DFT results

the gas-phase H-loss channel [BHF]⁺ → [BF]⁺ + H was studied in ωB97M-V//ωB97X-D3(BJ) (remark: not checked against measurements), where its fragmentation energy at 0 K equals 5.20 eV.

Within GGA-PBEsol, tetragonal (P42/nmc) ZrO2 with Ga on 6.25% of the cation sites and compensating vacancies on 1.56% of the O sites (clamped to the polar phase's (111) plane at 0% biaxial strain, in its own lowest orientation, one quasi-random Zr30Ga2O63 cell) (remark: not checked against measurements) is found to have a direction-averaged optical permittivity of 5.49.

gaseous Pt(CO)2 (name: dicarbonylplatinum) was studied in ωB97M-V//ωB97X-D3(BJ), where its energy of the relaxed cation relative to the cation at the neutral geometry equals -0.13 eV and its change in anion energy upon geometry optimization from the neutral structure equals -0.14 eV.

Within r2SCAN + Boltzmann transport with a constant mean free path, Ni3ZnB2 in C2/m, monoclinic (r2SCAN-relaxed structure, b < c < a) (remark: this method missed its lab check; the bands' parts of the mean Hall coefficient nearly cancel, so unequal scattering could change even its sign) is found to have an apparent Hall density at T = 295 K based on the magnitude of the average RH of 29.1 ×10²² cm⁻³ and a Hall mobility at 295 K divided by the mean free path in nm of 0.148 cm²/(V s).

Si dangling-bond defect of the Si_2O≡Si type near the interface of HfSiO4 on Si(001) (0.6 Å into the Si from interface 2, the lower (001) face of Si against HfSiO4, total charge 0, reaction: Si• + H2O → Si-OH + H) was studied in RPBE (remark: one path at one site in one model; the bonds that change differ from those named; the released atom ends up bonded, not free; the products have a lower arrangement; not checked against measurements), where its reverse barrier equals 0.51 eV.

C54 TiSi2(001) under a thin melt-quenched TaN layer (layer of 45 atoms per nm², mean of 2 samples, 157 Å² surface cell, with a the shortest axis and c the longest) was studied in r²SCAN (remark: not checked against measurements; a learned potential made the layer; the bare face reconstructs in this cell), where its share of surface-reflected electrons that conserve k∥ equals 0.27 and its share of reflected electrons that change band equals 0.56.

Within ωB97M(2)//PBE0-D3(BJ), the gas-phase reaction MoO2Br2 → MoOBr2 + O (remark: not checked against measurements) is found to have a BDE_298 of 607.1 kJ/mol.

Within LAK on r2SCAN geometries, an O atom (bonded to 2 In and 2 Ga at 1.83 to 2.54 Å) in a-InGaO (In:Ga = 1:5) (non-defective cell, melt-quench realization 1) (remark: such values missed their lab check; a learned potential made the glass) is found to have a ¹⁷O quadrupole coupling constant (C_Q) of -3.02 MHz.